Simulation summary

Calculations on N2H4* → 2 NH2* on acac-precovered Ru(0001) (2.5 acac/nm²) (1.59 nm² cell, acac: acetylacetonate) with optB88-vdW//rev-vdW-DF2 (remark: the same calculation in rev-vdW-DF2 missed its lab check on clean surfaces' barriers; any barrier to entering the layer is left out) yield an E_a,app (from the gas-phase reactant) of -1.69 eV.
Calculations on a pair of neutral Nb and Mo atoms in vacuum (most stable electronic state found, E = 0 for the dissociated atoms) with scalar-relativistic PBE0 (remark: not checked against measurements) yield an interaction energy at a separation of 0.7 Å of 840.4 eV, an interaction energy at a separation of 0.8 Å of 508.4 eV, an interaction energy at a separation of 0.9 Å of 302.6 eV, an interaction energy at a separation of 1 Å of 178.9 eV, an interaction energy at a separation of 1.1 Å of 105.4 eV and an interaction energy at a separation of 1.2 Å of 61.21 eV.
Calculations on vinyltrimethylsilane adsorbed on hydroxylated α-Al2O3(0001), with 15.3 bridging OH per nm² (0.73 intact molecules per nm²) with HSE06-D3//r2SCAN+rVV10 (remark: not checked against measurements) yield a ΔE_ads (negative means binding) of -0.68 eV.
With detailed balance with unit sticking on optB88-vdW//rev-vdW-DF2, we obtain for cyclo[CH2CH2CH2CHCH] adsorbed on Si/Ti-terminated C54-TiSi2(131) (axes a < b < c) (remark: the same calculation in rev-vdW-DF2 missed its lab check on binding energies) a log10(k_d/s⁻¹) for desorption at 200 °C of 5.3, a log10(k_d/s⁻¹) for desorption at 300 °C of 7.5 and a log10(k_d/s⁻¹) for desorption at 400 °C of 9.1.
With PBE0-D3(BJ), we obtain for the gas-phase reaction In(nacnac)3 → In(nacnac)2 + nacnac (nacnac: N,N'-dimethyl-2,4-pentanediiminato) (remark: not checked against measurements) a BDE at 298 K of 328.6 kJ/mol and a ΔS of reaction at T = 298 K and p = 1 bar of 258 J/(mol K).
Calculations on substitutional Si solute on the Re site at the (0001) deformation fault (I2) in Re (space group No. 194) with PBEsol on r2SCAN geometries (remark: not checked against measurements; the reference site may not be converged) yield a segregation energy at the site closest to the fault plane (negative = bound) of 0.263 eV and an E_seg at the most stable site near the fault, negative for binding of 0.000 eV.
Calculations on benzenethiol adsorbed on OH-terminated amorphous SiO2 (4.1 OH nm⁻²) (supercell area of 1.45 nm²) with transition-state theory on optB88-vdW//r2SCAN+rVV10 (remark: not checked against measurements; one patch of a glass that a learned potential made; the slab has a lower form) yield an Arrhenius activation energy of molecular desorption at 250 °C of 1.05 eV, a log10(k_des/s⁻¹) for molecular desorption at 150 °C of 4.9, a log10(k_des/s⁻¹) for molecular desorption at 250 °C of 7.3, a log10(k_des/s⁻¹) for molecular desorption at 350 °C of 8.9 and a log10(k_des/s⁻¹) for molecular desorption at 450 °C of 10.1.
Calculations on the reaction SiH2OC(CH3)(CHC(CH3)(O))* → SiHOC(CH3)(CHC(CH3)(O))* + H* on Sc/Si-terminated ScSi(010) (axes c < a < b) with optB88-vdW//rev-vdW-DF2 (remark: the same calculation in rev-vdW-DF2 missed its lab check; the program warned about an electronic state; the barrier may be too low, as DFT didn't follow the whole path) yield a forward barrier E_a,fwd, referenced to the adsorbed reactant of 0.48 eV.
Calculations on AlMe2Cl adsorbed on bare Si(111), with adatoms and rest atoms (2×2) (0.65 intact molecules per nm²) with ωB97M-V//r2SCAN+rVV10 (remark: the same calculation in r2SCAN+rVV10 missed its lab check; partly dissociated, with a bond stretched by over 18%; counts from the monomer, though the vapour can be largely dimers; at best metastable, as a reacted form is lower in r2SCAN+rVV10) yield a ΔE_ads (negative means binding) of -1.66 eV.
Calculations on an undercoordinated Si atom with three Si neighbours near the interface of an Al2O3/SiO2 stack on Si(001) (at a depth of 0.7 Å in Si, measured from interface 4 between its lower (001) face and SiO2) with r2SCAN meta-GGA (remark: one site in one model; shallow levels aren't counted) yield a stable charge state at the Si VBM of 0.00 e and an equilibrium charge state at E_F = E_C in Si of -1 e.
With LAK on r2SCAN geometries, we obtain for an In atom (bonded to 4 O at 2.01 to 2.18 Å) in amorphous In-Ga mixed oxide with a molar In-to-Ga ratio of 3:1 (defect-free, melt-quenched sample 2) (remark: such values missed their lab check, which had only other elements; a learned potential made the glass) a ¹¹⁵In C_Q of -319 MHz.
Calculations on an O atom (bonded to 3 Ga; 2.59 Å from the defect) at an O vacancy (charge 0; the missing O was bonded to 1 Ga and 2 Zn; nearest metals Zn at 1.3 Å, Ga at 1.8 Å, Zn at 2.8 Å, Ga at 3.0 Å and Zn at 3.1 Å) in amorphous Ga-Zn mixed oxide with a molar Ga-to-Zn ratio of 2:1 with LAK on r2SCAN geometries (remark: such values missed their lab check; a learned potential made the glass; includes a lasting rearrangement of the glass) yield a ¹⁷O C_Q of 4.60 MHz.
With r2SCAN meta-GGA, we obtain for an In atom (bonded to 5 O; to 6 O without the defect; 3.98 Å from the defect) at an O vacancy holding one H (charge +1; as H on metal; the missing O was bonded to 2 Ga and 1 Zn; nearest metals Ga at 1.8 Å, Ga at 2.0 Å, Zn at 2.7 Å, Zn at 2.9 Å and Zn at 3.2 Å) in melt-quenched amorphous InGaZnO4 (quench rate 3 K/ps) (remark: not checked against measurements; a learned potential made the glass; without the cell's charged background, about 0.2 eV higher per unit of positive charge; with the core hole its sign may differ) an In 1s binding energy shift without final-state effects, relative to the In average in the defect-free film of 0.07 eV and an In 1s binding energy shift without final-state effects, relative to the same atom in the absence of the defect of 0.56 eV.
Calculations on the perfect screw dislocation in GaP (space group F-43m) (Burgers vector 1/2⟨110⟩, line along ⟨110⟩, lowest core structure found, dipole array with cores 19 Å apart) with dielectric-dependent r2SCAN hybrid on r2SCAN geometries (remark: the same calculation in HSE06 missed its lab check) yield a highest occupied electronic state referenced to the bulk valence band edge (bulk E_g = 2.35 eV) of 0.24 eV and a lowest unoccupied state above the bulk valence band maximum, for a bulk band gap of 2.35 eV of 2.02 eV.
Calculations on Ba2Bi (space group I4/mmm) (r2SCAN structure) with PBEsol + Boltzmann transport with a constant relaxation time (remark: the same calculation in r2SCAN missed its lab check on Hall coefficients for a constant mean free path; without dispersion, so weakly bound layers or chains may lie too far apart; the mean Hall coefficient's sign depends on the scattering that is assumed; so anisotropic that a polycrystal's value can lie far from the mean) yield an ordinary R_H (B ∥ a, B → 0, 295 K) of 14.6 ×10⁻¹⁰ m³/C, a 295 K low-field ordinary Hall coefficient (B along c, electrons negative, holes positive) of -11.1 ×10⁻¹⁰ m³/C and a direction-averaged ordinary low-field Hall coefficient R_H at 295 K (negative for electrons) of 6.04 ×10⁻¹⁰ m³/C.
Calculations on the reaction Mo(C6H6)(CO)3* → Mo(cyclo[CCHCHCHCHCH])(CO)3* + H* on Mo(110) with RPBE//rev-vdW-DF2 (remark: it probably has a faster way to split) yield a forward barrier E_a,fwd, referenced to the adsorbed reactant of 1.18 eV and an E_a,app (from the gas-phase reactant) of -1.49 eV.
Calculations on the gas-phase dissociative electron attachment e⁻ + BCl2(SMe) → BCl2 + SMe⁻ with ωB97M-V//ωB97X-D3(BJ) (remark: not checked against measurements) yield a thermochemical threshold at 0 K of 2.69 eV.
With ωB97M-V//ωB97X-D3(BJ), we obtain for the gas-phase dissociation SnMe3(GeH3)⁺ → SnMe2(GeH3) + CH3⁺ (remark: not checked against measurements) an energy of dissociation at 0 K of 4.41 eV.
With ωB97M-V//PBE0-D3(BJ) in PySCF, we obtain for the gas-phase reaction Al(CH3)3 → Al(CH3)2 + CH3 (remark: not checked against measurements) a molar reaction enthalpy at 298 K of 356.4 kJ/mol.
With HSE06 on r2SCAN+rVV10 geometries, we obtain for perovskite CaTiO3 with 2 La for Ca and 2 Sc for Ti in 8 formula units (one quasi-random cell, stress-free) (remark: not checked against measurements; the perovskite cell's tilts and polarity may come from its cation order) a formation energy relative to 0.75 perovskite CaTiO3 + 0.25 perovskite LaScO3 of 61.7 meV per formula unit.
With LC-ωPBE-D3(BJ)/SMD//B3LYP-D4, we obtain for In–N bond cleavage in In(OH)2(H2O)-NHIn(OH)2(H2O) (a cluster model of InN) by F⁻ in aqueous solution (pathway with the entering group first bound to the metal, at 1 M etchant with 3 more explicit waters) (remark: this method missed its lab check; includes the metal's uptake of water; the metal may hold too few waters; forms with a further bridge, which can be much lower, were left out) a Gibbs free energy of association of the separated reactants into the reactant complex at 25 °C of -3.0 kJ/mol, a ΔG_TS1 relative to the sum of the isolated reactants (In–F bond making, T = 25 °C) of 22.1 kJ/mol, a ΔG(separated reactants → intermediate) at 25 °C, with the bond still intact and a new ligand other than water on the metal of -23.8 kJ/mol, a G_rel(TS2) at 25 °C (In–N bond rupture, isolated reactants = 0) of 48.8 kJ/mol and a relative Gibbs energy of the post-reaction complex (25 °C, separated reactants as zero) of -3.0 kJ/mol.
With rev-vdW-DF2, we obtain for Al(CH3CH(CH2)CH3)Cl2/Al3Ta(110) (Al-terminated) (remark: this method missed its lab check) a binding energy to the surface (negative if bound) of -2.16 eV and a ΔE_form (ref. Al(s), CH4(g), HCl(g), H2(g)) of -1.78 eV.
With r2SCAN+rVV10, we obtain for a free-standing (001) film of 6 cation layers cut from polar orthorhombic (Pca21) ZrO2 (polar axis c, at -1.5% biaxial strain, with 1 × (OH⁻ added on the positive face and H⁺ added on the negative face) per 26 Å² cell) (remark: not checked against measurements) a bulk stress σ_xx at the same strain (x along the 4.99 Å in-plane cell edge, tension positive) of -7.12 GPa, an in-plane stress σ orthogonal to the 4.99 Å cell vector (bulk reference at the same strain, + tensile, − compressive) of -7.45 GPa, an absolute value of the bulk shear stress τ_xy at the film's strain (x along the 4.99 Å lattice vector, z along the film normal) of 0.03 GPa, a surface stress σ_s parallel to the 4.99 Å side of the cell (+ tensile, − compressive) of 2.72 N/m, a transverse surface stress (90° to the 4.99 Å cell axis, tensile > 0) of 0.10 N/m and an absolute off-diagonal component of the surface stress tensor, with one axis along the 4.99 Å cell edge of 2.48 N/m.
Calculations on an H atom (neighbours Zn at 1.85 Å (which has 4 O), Zn at 1.89 Å (5 O); nearest O at 2.27 and 2.36 Å) with the most spin in its sphere at interstitial H (charge 0; as H on metal; nearest metals Zn at 1.8 Å, Zn at 1.9 Å, Zn at 2.4 Å, In at 2.6 Å and In at 2.9 Å) in amorphous In-Zn mixed oxide with a molar In-to-Zn ratio of 2:1 with r2SCAN meta-GGA (remark: a learned potential made the glass; the structure isn't a minimum in HSE06; this form is never the stable one in HSE06) yield a s-orbital spin population in the atom's PAW sphere of 0.211 electrons.
Calculations on substitutional N at the O site in a-InGaZnO with In:Ga:Zn = 3:1:2 (site: O, original bonds: O–In 2.07 Å, O–In 2.13 Å, O–In 2.15 Å) with HISS (remark: a learned potential made the glass; not checked against measurements, and a related check on crystals missed; a single hole may be bound too weakly; one site in one model; includes a lasting rearrangement of the glass) yield an effective electron correlation energy (U) of 1.53 eV.
Calculations on a pair of neutral Mg and Co atoms in vacuum (most stable electronic state found, E = 0 for the dissociated atoms) with scalar-relativistic r2SCAN (remark: not checked against measurements) yield an interaction energy at a separation of 0.15 Å of 10954.0 eV, an interaction energy at a separation of 0.2 Å of 6248.4 eV, an interaction energy at a separation of 0.25 Å of 3966.8 eV, an interaction energy at a separation of 0.3 Å of 2642.9 eV, an interaction energy at a separation of 0.35 Å of 1775.5 eV and an interaction energy at a separation of 0.4 Å of 1227.8 eV.
With r2SCAN meta-GGA, we obtain for an In atom (bonded to 6 O; 2.73 Å from the defect) at interstitial H (charge -1; as H on metal; nearest metals In at 1.8 Å, In at 2.7 Å, In at 2.7 Å, In at 3.1 Å and In at 3.1 Å) in amorphous In-Ga-Zn oxide (In:Ga:Zn = 10:1:1) (remark: such values missed their lab check, which had only other elements; a learned potential made the glass; usually not the lowest form at this charge) a ¹¹⁵In C_Q of 161 MHz and an asymmetry parameter of the nuclear quadrupole interaction of 0.85.
With PBEsol (partly with r2SCAN force constants) + T-matrix and Boltzmann transport, we obtain for a Sn-for-Sb substitution (Sn_Sb) in AlSb (-1 charge state, 1 × 10²⁰ defects per cm³, excluding phonon scattering by free carriers) (remark: the same calculation in r2SCAN missed its lab check on dopants that give free carriers; the defect's scattering is probably a little low; the change in the bonds probably reaches beyond the atoms calculated) a κ_L (300 K, defect IFC perturbation only) of 35.9 W/m-K.
Calculations on (Ca, Hf)-codoped w-AlN with Ca on 8.33% and Hf on 8.33% of cation sites ((0001) epitaxial film, -1% biaxial strain, alloy modeled by one Al40Ca4Hf4N48 SQS) with DFT (PBEsol) (remark: not checked against measurements) yield a static dielectric constant perpendicular to c at fixed strain of 9.15 and a static relative permittivity ε_r along c at constant strain of 11.42.
With HSE06 hybrid DFT, we obtain for a substitutional Ca dopant (Ca_Ge) in Ge (charge state -2, Ca relaxed off-center, resembling an interstitial–vacancy pair) (remark: its small supercell probably lowers the symmetry; from a small supercell, whose images affect the defect strongly) a length of each of the 3 shortest Ca–Ge contacts, counting neighbors of Ca and of its unrelaxed position of 2.84 angstrom, a spring constant for stretching between calcium and each of the 3 closest germanium atoms adjacent to it or to its initial position of 4.3 eV/Å², a Ca–Ge distance (4th nearest Ge among the neighbors of Ca and of its original site) of 2.90 angstrom, a radial force constant for the 4th shortest Ca–Ge contact (counting Ge atoms neighbouring Ca or its unrelaxed site) of 3.7 eV/Å², an interatomic distance between Ca and the 5th through 7th closest of the germanium atoms adjacent to it or to its unrelaxed position of 3.25 angstrom and a Ca–Ge bond-stretching force constant (5th to 7th closest Ge atoms among the neighbours of Ca and of its original site) of 1.0 eV/Å².
With optB88-vdW on rev-vdW-DF2 geometries, we obtain for an ordered monolayer of the sulfonic acid C4H10O3S (R-SO3H → RSO3* + H*, R = butyl, H* on a surface anion) on (001) face of bare monoclinic HfO2 (areal density 3.79 nm⁻², 1-molecule supercell) (remark: not checked against measurements) an energy of reaction per attached molecule starting from the unfunctionalised substrate and the gas (negative if downhill) of -3.35 eV.
With r2SCAN ΔSCF on r2SCAN+rVV10 geometries, we obtain for a surface Ti atom (bonded to 5 N, and to O of the adsorbate; 0.2 Å above the adsorbate-free surface's top heavy atom) beside intact adsorbed OH on clean TiN(100) surface (adsorption density 0.86 nm⁻²) (remark: its lab check passed, but had no case like this) a Ti 2p3/2 binding energy shift relative to the substrate peak of 0.85 eV, a ΔBE_initial(Ti 2p3/2) vs. substrate peak of 0.80 eV and a core-hole screening contribution to the Ti 2p3/2 BE shift relative to the substrate signal of 0.05 eV.